Computed values

Q: What does r2SCAN+SOC give for Au2CaSrZn2 (11-20) (space group P-3m1) (6.8-Å-thick slab) (remark: doubtful: it includes the strain energy of another functional's geometry)?
A: The surface energy γ is 0.9 J/m2.

Task: estimate the PET-OMAD-S (machine-learned potential) result for Hg3SeTe2 (100) (space group I-4m2) (9.1-Å-thick slab).
Answer: surface energy γ 0.1 J/m2

Q: What does HSE12 give for Co8Fe2MnNi (010) (space group Cmm2) (5.2-Å-thick slab) (remark: doubtful: it includes the strain energy of another functional's geometry)?
A: The surface energy γ is 1.3 J/m2.

Task: estimate the LDA result for the (100) surface of Co3Pt3Ni2 (space group Immm) (9.1 Å film) (remark: doubtful: it includes the strain energy of another functional's geometry).
Answer: surface energy γ 3.1 J/m2

Q: What does HSE06 give for AlBaCu2 (010) (space group Pmmn) (10.4-Å-thick slab) (remark: doubtful: it includes the strain energy of another functional's geometry)?
A: The surface energy γ is 0.8 J/m2.

Q: What does r2SCAN+rVV10 give for CoCu4Pt2 (100) (space group Immm) (4.0-Å-thick slab) (remark: doubtful: it includes the strain energy of another functional's geometry)?
A: The surface energy γ is 2.3 J/m2.

Q: What does PBEsol give for the (110) surface of Au3In3Sn2 (space group Pmm2) (7.1 Å film)?
A: The surface energy γ is 0.6 J/m2.

Q: What does r2SCAN+SOC give for NRhZr3 (110) (space group Cmcm) (9.4-Å-thick slab) (remark: doubtful: it includes the strain energy of another functional's geometry)?
A: The surface energy γ is 2.1 J/m2.